Computed values

Crystal, Symmetry, System, Method, Remark, Isotropic ¹¹⁹Sn hyperfine coupling constant A_iso [MHz], Axial component b of the tin-119 hyperfine tensor (A∥ = A_iso + 2b) [MHz]
rutile tin(IV) oxide, "P4₂/mnm, no. 136", "Al–Ga defect pair (Al_Sn–Ga_Sn), charge -1, spin 1/2, about Cs symmetry, nucleus: Sn with 6 O at 2.05 to 2.09 Å, 4.79 Å from the atom with the most spin, mean of 2 alike", HSE06, the isotropic part lacks core polarization, 9.20, -0.77